| compound | case | functional | remark | initial-state Zn 1s binding-energy shift (relative to its element's mean in the defect-free film) [eV] | initial-state Zn 1s binding-energy shift (relative to the same atom without the defect) [eV] |
|---|---|---|---|---|---|
| a-GaZnO (Ga:Zn = 1:2) | Zn atom (bonded to 4 O; 3.54 Å from the defect) at interstitial H (charge +1; as a hydroxyl; nearest metals Ga at 2.4 Å, Zn at 2.5 Å, Zn at 2.6 Å, Zn at 2.8 Å and Ga at 2.9 Å) | DFT-r2SCAN | not checked against measurements; a learned potential made the glass; includes a lasting rearrangement of the glass; without the cell's charged background, about 0.2 eV higher per unit of positive charge; with the core hole its sign may differ | -0.11 | 0.07 |
| amorphous In-Ga-Zn oxide (In:Ga:Zn = 5:1:6) | Zn atom (bonded to 5 O; 3.98 Å from the defect) at an O vacancy holding one H (charge +1; as H on metal; the missing O was bonded to 4 Zn; nearest metals Zn at 1.9 Å, Zn at 1.9 Å, Zn at 1.9 Å, Zn at 2.2 Å and Ga at 3.4 Å) | DFT-r2SCAN | not checked against measurements; a learned potential made the glass; without the cell's charged background, about 0.2 eV higher per unit of positive charge; with the core hole its sign may differ | -0.40 | -0.12 |
| a-GaZnO (Ga:Zn = 1:1) | Zn atom (bonded to 4 O; 2.88 Å from the defect) at an O vacancy holding one H (charge +1; as H on metal; the missing O was bonded to 3 Ga; nearest metals Ga at 1.9 Å, Ga at 2.4 Å, Ga at 2.8 Å, Zn at 2.9 Å and Zn at 3.4 Å) | DFT-r2SCAN | not checked against measurements; a learned potential made the glass; without the cell's charged background, about 0.2 eV higher per unit of positive charge; with the core hole its sign may differ | -0.13 | -0.02 |